DFT results

unimolecular rate theory on ωB97M-V//PBE0-D3(BJ) run on gaseous PtCl2, 10 Pa in 100 Pa N₂ (remark: this method missed its lab check on main-group rates; spin-orbit coupling is treated only roughly; the program warned about an electronic state) finished: log10 of an upper bound on the total one-step unimolecular decomposition rate in s⁻¹ (100 °C) = -34.0, log10 of an upper bound on the total one-step unimolecular decomposition rate in s⁻¹ (200 °C) = -24.6, log10 of an upper bound on the total one-step unimolecular decomposition rate in s⁻¹ (300 °C) = -18.5, log10 of an upper bound on the total one-step unimolecular decomposition rate in s⁻¹ (400 °C) = -14.3
unimolecular rate theory on ωB97M-V//PBE0-D3(BJ) run on gaseous CH3I, 10 Pa in 100 Pa N₂ (remark: this method missed its lab check on main-group rates) finished: log10 of an upper bound on the total one-step unimolecular decomposition rate in s⁻¹ (100 °C) = -19.3, log10 of an upper bound on the total one-step unimolecular decomposition rate in s⁻¹ (200 °C) = -12.9, log10 of an upper bound on the total one-step unimolecular decomposition rate in s⁻¹ (300 °C) = -8.7, log10 of an upper bound on the total one-step unimolecular decomposition rate in s⁻¹ (400 °C) = -5.7, temperature at which an upper bound on the total one-step unimolecular decomposition rate reaches 0.01 s⁻¹ = 600 °C
unimolecular rate theory on ωB97M(2)//PBE0-D3(BJ) run on gaseous MoF4, 10 Pa in 100 Pa N₂ (remark: the same calculation in ωB97M-V missed its lab check on main-group rates) finished: log10 of an upper bound on the total one-step unimolecular decomposition rate in s⁻¹ (100 °C) = -44.5, log10 of an upper bound on the total one-step unimolecular decomposition rate in s⁻¹ (200 °C) = -31.7, log10 of an upper bound on the total one-step unimolecular decomposition rate in s⁻¹ (300 °C) = -23.4, log10 of an upper bound on the total one-step unimolecular decomposition rate in s⁻¹ (400 °C) = -17.8
unimolecular rate theory on ωB97M-V//PBE0-D3(BJ) run on gaseous SiBr3I, 10 Pa in 100 Pa of N2 (remark: this method missed its lab check on main-group rates) finished: log10 of an upper bound on the total one-step unimolecular decomposition rate in s⁻¹ (100 °C) = -22.6, log10 of an upper bound on the total one-step unimolecular decomposition rate in s⁻¹ (200 °C) = -14.8, log10 of an upper bound on the total one-step unimolecular decomposition rate in s⁻¹ (300 °C) = -9.9, log10 of an upper bound on the total one-step unimolecular decomposition rate in s⁻¹ (400 °C) = -6.6, temperature at which an upper bound on the total one-step unimolecular decomposition rate reaches 0.01 s⁻¹ = 620 °C
unimolecular rate theory on CCSD(T)//PBE0-D3(BJ) run on gaseous CH2CCH2, 10 Pa in 100 Pa N₂ (remark: the same calculation in ωB97M-V missed its lab check on main-group rates; faster routes may be missing) finished: log10 of an upper bound on the total one-step unimolecular decomposition rate in s⁻¹ (100 °C) = -36.1, log10 of an upper bound on the total one-step unimolecular decomposition rate in s⁻¹ (200 °C) = -25.1, log10 of an upper bound on the total one-step unimolecular decomposition rate in s⁻¹ (300 °C) = -18.0, log10 of an upper bound on the total one-step unimolecular decomposition rate in s⁻¹ (400 °C) = -13.0
unimolecular rate theory on ωB97M(2)//PBE0-D3(BJ) run on gaseous ZrF3, 10 Pa in 100 Pa N₂ (remark: the same calculation in ωB97M-V missed its lab check on main-group rates; a ground state's spin is unsure) finished: log10 of an upper bound on the total one-step unimolecular decomposition rate in s⁻¹ (100 °C) = -78.7, log10 of an upper bound on the total one-step unimolecular decomposition rate in s⁻¹ (200 °C) = -59.2, log10 of an upper bound on the total one-step unimolecular decomposition rate in s⁻¹ (300 °C) = -46.5, log10 of an upper bound on the total one-step unimolecular decomposition rate in s⁻¹ (400 °C) = -37.7
unimolecular rate theory on r²SCAN-D4//PBE0-D3(BJ) run on gaseous Pt(CH3)2(cod), 10 Pa in 100 Pa of N2, cod: 1,5-cyclooctadiene (remark: the same calculation in ωB97M-V missed its lab check on main-group rates; faster routes may be missing) finished: log10 of an upper bound on the total one-step unimolecular decomposition rate in s⁻¹ (100 °C) = -13.0, log10 of an upper bound on the total one-step unimolecular decomposition rate in s⁻¹ (200 °C) = -6.0, log10 of an upper bound on the total one-step unimolecular decomposition rate in s⁻¹ (300 °C) = -1.4, log10 of an upper bound on the total one-step unimolecular decomposition rate in s⁻¹ (400 °C) = 1.7, temperature at which an upper bound on the total one-step unimolecular decomposition rate reaches 0.01 s⁻¹ = 285 °C
unimolecular rate theory on ωB97M-V//PBE0-D3(BJ) run on gaseous SiI4, 10 Pa in 100 Pa of N2 (remark: this method missed its lab check on main-group rates) finished: log10 of an upper bound on the total one-step unimolecular decomposition rate in s⁻¹ (100 °C) = -20.2, log10 of an upper bound on the total one-step unimolecular decomposition rate in s⁻¹ (200 °C) = -13.0, log10 of an upper bound on the total one-step unimolecular decomposition rate in s⁻¹ (300 °C) = -8.5, log10 of an upper bound on the total one-step unimolecular decomposition rate in s⁻¹ (400 °C) = -5.4, temperature at which an upper bound on the total one-step unimolecular decomposition rate reaches 0.01 s⁻¹ = 565 °C
unimolecular rate theory on ωB97M-V//PBE0-D3(BJ) run on gaseous WOCl, 10 Pa in 100 Pa N₂ (remark: this method missed its lab check on main-group rates; spin-orbit coupling is treated only roughly; a ground state's spin is unsure) finished: log10 of an upper bound on the total one-step unimolecular decomposition rate in s⁻¹ (100 °C) = -50.6, log10 of an upper bound on the total one-step unimolecular decomposition rate in s⁻¹ (200 °C) = -37.9, log10 of an upper bound on the total one-step unimolecular decomposition rate in s⁻¹ (300 °C) = -29.7, log10 of an upper bound on the total one-step unimolecular decomposition rate in s⁻¹ (400 °C) = -23.9
unimolecular rate theory on r²SCAN-D4//PBE0-D3(BJ) run on gaseous MoF3, 10 Pa in 100 Pa N₂ (remark: the same calculation in ωB97M-V missed its lab check on main-group rates) finished: log10 of an upper bound on the total one-step unimolecular decomposition rate in s⁻¹ (100 °C) = -59.5, log10 of an upper bound on the total one-step unimolecular decomposition rate in s⁻¹ (200 °C) = -44.2, log10 of an upper bound on the total one-step unimolecular decomposition rate in s⁻¹ (300 °C) = -34.2, log10 of an upper bound on the total one-step unimolecular decomposition rate in s⁻¹ (400 °C) = -27.3
unimolecular rate theory on PBE0-D3(BJ) run on gaseous NbI5, 10 Pa in 100 Pa N₂ (remark: the same calculation in ωB97M-V missed its lab check on main-group rates) finished: log10 of an upper bound on the total one-step unimolecular decomposition rate in s⁻¹ (100 °C) = -2.2, log10 of an upper bound on the total one-step unimolecular decomposition rate in s⁻¹ (200 °C) = 0.9, log10 of an upper bound on the total one-step unimolecular decomposition rate in s⁻¹ (300 °C) = 2.7, log10 of an upper bound on the total one-step unimolecular decomposition rate in s⁻¹ (400 °C) = 3.9, temperature at which an upper bound on the total one-step unimolecular decomposition rate reaches 0.01 s⁻¹ = 105 °C
unimolecular rate theory on ωB97M-V//PBE0-D3(BJ) run on gaseous Rh(MeCp)(chd), 10 Pa in 100 Pa of N2, chd: 1,3-cyclohexadiene (remark: this method missed its lab check on main-group rates; faster routes may be missing; the fastest channel needs a change of spin, so may be far slower; unsure, as CCSD(T) disagrees) finished: log10 of an upper bound on the total one-step unimolecular decomposition rate in s⁻¹ (100 °C) = -22.7, log10 of an upper bound on the total one-step unimolecular decomposition rate in s⁻¹ (200 °C) = -13.5, log10 of an upper bound on the total one-step unimolecular decomposition rate in s⁻¹ (300 °C) = -7.5, log10 of an upper bound on the total one-step unimolecular decomposition rate in s⁻¹ (400 °C) = -3.3, temperature at which an upper bound on the total one-step unimolecular decomposition rate reaches 0.01 s⁻¹ = 435 °C
unimolecular rate theory on r²SCAN-D4//PBE0-D3(BJ) run on gaseous ZnI2, 10 Pa in 100 Pa N₂ (remark: the same calculation in ωB97M-V missed its lab check on main-group rates) finished: log10 of an upper bound on the total one-step unimolecular decomposition rate in s⁻¹ (100 °C) = -30.7, log10 of an upper bound on the total one-step unimolecular decomposition rate in s⁻¹ (200 °C) = -22.0, log10 of an upper bound on the total one-step unimolecular decomposition rate in s⁻¹ (300 °C) = -16.4, log10 of an upper bound on the total one-step unimolecular decomposition rate in s⁻¹ (400 °C) = -12.5
unimolecular rate theory on ωB97M-V//PBE0-D3(BJ) run on gaseous NH2CH2CH2NH2, 10 Pa in 100 Pa of N2 (remark: this method missed its lab check on main-group rates) finished: log10 of an upper bound on the total one-step unimolecular decomposition rate in s⁻¹ (100 °C) = -24.1, log10 of an upper bound on the total one-step unimolecular decomposition rate in s⁻¹ (200 °C) = -15.0, log10 of an upper bound on the total one-step unimolecular decomposition rate in s⁻¹ (300 °C) = -9.0, log10 of an upper bound on the total one-step unimolecular decomposition rate in s⁻¹ (400 °C) = -4.9, temperature at which an upper bound on the total one-step unimolecular decomposition rate reaches 0.01 s⁻¹ = 505 °C
unimolecular rate theory on ωB97M(2)//PBE0-D3(BJ) run on gaseous IrF5, 10 Pa in 100 Pa of N2 (remark: the same calculation in ωB97M-V missed its lab check on main-group rates) finished: log10 of an upper bound on the total one-step unimolecular decomposition rate in s⁻¹ (100 °C) = -9.3, log10 of an upper bound on the total one-step unimolecular decomposition rate in s⁻¹ (200 °C) = -4.3, log10 of an upper bound on the total one-step unimolecular decomposition rate in s⁻¹ (300 °C) = -1.3, log10 of an upper bound on the total one-step unimolecular decomposition rate in s⁻¹ (400 °C) = 0.7, temperature at which an upper bound on the total one-step unimolecular decomposition rate reaches 0.01 s⁻¹ = 270 °C
unimolecular rate theory on r²SCAN-D4//PBE0-D3(BJ) run on gaseous MoOF4, 10 Pa in 100 Pa N₂ (remark: the same calculation in ωB97M-V missed its lab check on main-group rates) finished: log10 of an upper bound on the total one-step unimolecular decomposition rate in s⁻¹ (100 °C) = -45.9, log10 of an upper bound on the total one-step unimolecular decomposition rate in s⁻¹ (200 °C) = -32.3, log10 of an upper bound on the total one-step unimolecular decomposition rate in s⁻¹ (300 °C) = -23.5, log10 of an upper bound on the total one-step unimolecular decomposition rate in s⁻¹ (400 °C) = -17.5
unimolecular rate theory on ωB97M(2)//PBE0-D3(BJ) run on gaseous PtI2, 10 Pa in 100 Pa of N2 (remark: the same calculation in ωB97M-V missed its lab check on main-group rates; spin-orbit coupling is treated only roughly; the program warned about an electronic state) finished: log10 of an upper bound on the total one-step unimolecular decomposition rate in s⁻¹ (100 °C) = -21.7, log10 of an upper bound on the total one-step unimolecular decomposition rate in s⁻¹ (200 °C) = -15.0, log10 of an upper bound on the total one-step unimolecular decomposition rate in s⁻¹ (300 °C) = -10.7, log10 of an upper bound on the total one-step unimolecular decomposition rate in s⁻¹ (400 °C) = -7.7, temperature at which an upper bound on the total one-step unimolecular decomposition rate reaches 0.01 s⁻¹ = 745 °C
unimolecular rate theory on ωB97M-V//PBE0-D3(BJ) run on gaseous CoF2, 10 Pa in 100 Pa of N2 (remark: this method missed its lab check on main-group rates; spin-contaminated) finished: log10 of an upper bound on the total one-step unimolecular decomposition rate in s⁻¹ (100 °C) = -60.7, log10 of an upper bound on the total one-step unimolecular decomposition rate in s⁻¹ (200 °C) = -45.5, log10 of an upper bound on the total one-step unimolecular decomposition rate in s⁻¹ (300 °C) = -35.7, log10 of an upper bound on the total one-step unimolecular decomposition rate in s⁻¹ (400 °C) = -28.8
unimolecular rate theory on CCSD(T)//PBE0-D3(BJ) run on gaseous Rh(acac)(cod), 10 Pa in 100 Pa of N2, acac: acetylacetonate, cod: 1,5-cyclooctadiene (remark: the same calculation in ωB97M-V missed its lab check on main-group rates; faster routes may be missing) finished: log10 of an upper bound on the total one-step unimolecular decomposition rate in s⁻¹ (100 °C) = -21.8, log10 of an upper bound on the total one-step unimolecular decomposition rate in s⁻¹ (200 °C) = -12.6, log10 of an upper bound on the total one-step unimolecular decomposition rate in s⁻¹ (300 °C) = -6.6, log10 of an upper bound on the total one-step unimolecular decomposition rate in s⁻¹ (400 °C) = -2.3, temperature at which an upper bound on the total one-step unimolecular decomposition rate reaches 0.01 s⁻¹ = 410 °C
unimolecular rate theory on ωB97M-V//PBE0-D3(BJ) run on gaseous MoOCl3, 10 Pa in 100 Pa N₂ (remark: this method missed its lab check on main-group rates; faster routes may be missing) finished: log10 of an upper bound on the total one-step unimolecular decomposition rate in s⁻¹ (100 °C) = -28.1, log10 of an upper bound on the total one-step unimolecular decomposition rate in s⁻¹ (200 °C) = -18.7, log10 of an upper bound on the total one-step unimolecular decomposition rate in s⁻¹ (300 °C) = -13.0, log10 of an upper bound on the total one-step unimolecular decomposition rate in s⁻¹ (400 °C) = -9.1, temperature at which an upper bound on the total one-step unimolecular decomposition rate reaches 0.01 s⁻¹ = 745 °C
unimolecular rate theory on ωB97M(2)//PBE0-D3(BJ) run on gaseous RuO4, 10 Pa in 100 Pa N₂ (remark: the same calculation in ωB97M-V missed its lab check on main-group rates; faster routes may be missing; the fastest channel needs a change of spin, so may be far slower) finished: log10 of an upper bound on the total one-step unimolecular decomposition rate in s⁻¹ (100 °C) = -38.8, log10 of an upper bound on the total one-step unimolecular decomposition rate in s⁻¹ (200 °C) = -27.5, log10 of an upper bound on the total one-step unimolecular decomposition rate in s⁻¹ (300 °C) = -20.3, log10 of an upper bound on the total one-step unimolecular decomposition rate in s⁻¹ (400 °C) = -15.3
unimolecular rate theory on ωB97M-V//PBE0-D3(BJ) run on gaseous HfBr4, 10 Pa in 100 Pa N₂ (remark: this method missed its lab check on main-group rates) finished: log10 of an upper bound on the total one-step unimolecular decomposition rate in s⁻¹ (100 °C) = -41.7, log10 of an upper bound on the total one-step unimolecular decomposition rate in s⁻¹ (200 °C) = -29.3, log10 of an upper bound on the total one-step unimolecular decomposition rate in s⁻¹ (300 °C) = -21.4, log10 of an upper bound on the total one-step unimolecular decomposition rate in s⁻¹ (400 °C) = -16.1
unimolecular rate theory on CCSD(T)//PBE0-D3(BJ) run on gaseous SiH3OCH(CH2N(CH3)2)(CH3), 10 Pa in 100 Pa of N2 (remark: the same calculation in ωB97M-V missed its lab check on main-group rates; faster routes may be missing) finished: log10 of an upper bound on the total one-step unimolecular decomposition rate in s⁻¹ (100 °C) = -23.4, log10 of an upper bound on the total one-step unimolecular decomposition rate in s⁻¹ (200 °C) = -15.2, log10 of an upper bound on the total one-step unimolecular decomposition rate in s⁻¹ (300 °C) = -9.0, log10 of an upper bound on the total one-step unimolecular decomposition rate in s⁻¹ (400 °C) = -4.4, temperature at which an upper bound on the total one-step unimolecular decomposition rate reaches 0.01 s⁻¹ = 470 °C
unimolecular rate theory on r²SCAN-D4//PBE0-D3(BJ) run on gaseous CH3N(CH3)CHCH2, 10 Pa in 100 Pa of N2 (remark: the same calculation in ωB97M-V missed its lab check on main-group rates; faster routes may be missing) finished: log10 of an upper bound on the total one-step unimolecular decomposition rate in s⁻¹ (100 °C) = -16.5, log10 of an upper bound on the total one-step unimolecular decomposition rate in s⁻¹ (200 °C) = -9.1, log10 of an upper bound on the total one-step unimolecular decomposition rate in s⁻¹ (300 °C) = -4.2, log10 of an upper bound on the total one-step unimolecular decomposition rate in s⁻¹ (400 °C) = -0.9, temperature at which an upper bound on the total one-step unimolecular decomposition rate reaches 0.01 s⁻¹ = 365 °C
unimolecular rate theory on CCSD(T)//PBE0-D3(BJ) run on gaseous WCl3, 10 Pa in 100 Pa N₂ (remark: the same calculation in ωB97M-V missed its lab check on main-group rates; a ground state's spin is unsure) finished: log10 of an upper bound on the total one-step unimolecular decomposition rate in s⁻¹ (100 °C) = -44.2, log10 of an upper bound on the total one-step unimolecular decomposition rate in s⁻¹ (200 °C) = -32.2, log10 of an upper bound on the total one-step unimolecular decomposition rate in s⁻¹ (300 °C) = -24.4, log10 of an upper bound on the total one-step unimolecular decomposition rate in s⁻¹ (400 °C) = -19.0
unimolecular rate theory on PBE0-D3(BJ) run on gaseous Hhfac, 10 Pa in 100 Pa of N2, Hhfac: hexafluoroacetylacetone (enol), hfac: hexafluoroacetylacetonate (remark: the same calculation in ωB97M-V missed its lab check on main-group rates; faster routes may be missing) finished: log10 of an upper bound on the total one-step unimolecular decomposition rate in s⁻¹ (100 °C) = -29.1, log10 of an upper bound on the total one-step unimolecular decomposition rate in s⁻¹ (200 °C) = -18.5, log10 of an upper bound on the total one-step unimolecular decomposition rate in s⁻¹ (300 °C) = -11.6, log10 of an upper bound on the total one-step unimolecular decomposition rate in s⁻¹ (400 °C) = -6.7, temperature at which an upper bound on the total one-step unimolecular decomposition rate reaches 0.01 s⁻¹ = 535 °C
unimolecular rate theory on ωB97M-V//PBE0-D3(BJ) run on gaseous CH3C(CH3)NH, 10 Pa in 100 Pa N₂ (remark: this method missed its lab check on main-group rates; faster routes may be missing) finished: log10 of an upper bound on the total one-step unimolecular decomposition rate in s⁻¹ (100 °C) = -33.3, log10 of an upper bound on the total one-step unimolecular decomposition rate in s⁻¹ (200 °C) = -22.3, log10 of an upper bound on the total one-step unimolecular decomposition rate in s⁻¹ (300 °C) = -15.1, log10 of an upper bound on the total one-step unimolecular decomposition rate in s⁻¹ (400 °C) = -10.1, temperature at which an upper bound on the total one-step unimolecular decomposition rate reaches 0.01 s⁻¹ = 670 °C
unimolecular rate theory on ωB97M(2)//PBE0-D3(BJ) run on gaseous WOBr3, 10 Pa in 100 Pa N₂ (remark: the same calculation in ωB97M-V missed its lab check on main-group rates; a ground state's spin is unsure) finished: log10 of an upper bound on the total one-step unimolecular decomposition rate in s⁻¹ (100 °C) = -27.0, log10 of an upper bound on the total one-step unimolecular decomposition rate in s⁻¹ (200 °C) = -18.1, log10 of an upper bound on the total one-step unimolecular decomposition rate in s⁻¹ (300 °C) = -12.5, log10 of an upper bound on the total one-step unimolecular decomposition rate in s⁻¹ (400 °C) = -8.7, temperature at which an upper bound on the total one-step unimolecular decomposition rate reaches 0.01 s⁻¹ = 720 °C
unimolecular rate theory on CCSD(T)//PBE0-D3(BJ) run on gaseous CH3C(CH2)NH2, 10 Pa in 100 Pa N₂ (remark: the same calculation in ωB97M-V missed its lab check on main-group rates; faster routes may be missing) finished: log10 of an upper bound on the total one-step unimolecular decomposition rate in s⁻¹ (100 °C) = -35.4, log10 of an upper bound on the total one-step unimolecular decomposition rate in s⁻¹ (200 °C) = -24.4, log10 of an upper bound on the total one-step unimolecular decomposition rate in s⁻¹ (300 °C) = -17.3, log10 of an upper bound on the total one-step unimolecular decomposition rate in s⁻¹ (400 °C) = -12.2, temperature at which an upper bound on the total one-step unimolecular decomposition rate reaches 0.01 s⁻¹ = 765 °C
unimolecular rate theory on r²SCAN-D4//PBE0-D3(BJ) run on gaseous ZrCp2Cl2, 10 Pa in 100 Pa N₂ (remark: the same calculation in ωB97M-V missed its lab check on main-group rates) finished: log10 of an upper bound on the total one-step unimolecular decomposition rate in s⁻¹ (100 °C) = -27.6, log10 of an upper bound on the total one-step unimolecular decomposition rate in s⁻¹ (200 °C) = -17.3, log10 of an upper bound on the total one-step unimolecular decomposition rate in s⁻¹ (300 °C) = -10.7, log10 of an upper bound on the total one-step unimolecular decomposition rate in s⁻¹ (400 °C) = -6.1, temperature at which an upper bound on the total one-step unimolecular decomposition rate reaches 0.01 s⁻¹ = 525 °C
unimolecular rate theory on PBE0-D3(BJ) run on gaseous HfCl4, 10 Pa in 100 Pa N₂ (remark: the same calculation in ωB97M-V missed its lab check on main-group rates) finished: log10 of an upper bound on the total one-step unimolecular decomposition rate in s⁻¹ (100 °C) = -52.5, log10 of an upper bound on the total one-step unimolecular decomposition rate in s⁻¹ (200 °C) = -37.8, log10 of an upper bound on the total one-step unimolecular decomposition rate in s⁻¹ (300 °C) = -28.4, log10 of an upper bound on the total one-step unimolecular decomposition rate in s⁻¹ (400 °C) = -21.8
unimolecular rate theory on PBE0-D3(BJ) run on gaseous IrF3, 10 Pa in 100 Pa N₂ (remark: the same calculation in ωB97M-V missed its lab check on main-group rates) finished: log10 of an upper bound on the total one-step unimolecular decomposition rate in s⁻¹ (100 °C) = -28.7, log10 of an upper bound on the total one-step unimolecular decomposition rate in s⁻¹ (200 °C) = -20.1, log10 of an upper bound on the total one-step unimolecular decomposition rate in s⁻¹ (300 °C) = -14.6, log10 of an upper bound on the total one-step unimolecular decomposition rate in s⁻¹ (400 °C) = -10.7